Calculated properties

spinel copper cobalt sulfide by r²SCAN+rVV10 => average potential for lithium uptake down to 0.05 V 1.80 V, lithium storage capacity with a lower cutoff voltage of 0.05 V 692 mAh/g, ΔV/V (Li half-cell, discharged to 0.05 V) 108 %
klockmannite CuSe in P63/mmc by DFT (r2SCAN) => average potential for lithium uptake down to 0.05 V 1.58 V, lithium storage capacity with a lower cutoff voltage of 0.05 V 470 mAh/g, ΔV/V (Li half-cell, discharged to 0.05 V) 86 %
rhombohedral NbZr₃Se₈ in R3̄m by r²SCAN+rVV10 => average potential for lithium uptake down to 0.05 V 1.06 V, lithium storage capacity with a lower cutoff voltage of 0.05 V 430 mAh/g, ΔV/V (Li half-cell, discharged to 0.05 V) 69 %
triclinic Ti₅CuS₁₀ in P1̄ by DFT (r2SCAN) => average potential for lithium uptake down to 0.05 V 1.13 V, lithium storage capacity with a lower cutoff voltage of 0.05 V 860 mAh/g, ΔV/V (Li half-cell, discharged to 0.05 V) 88 %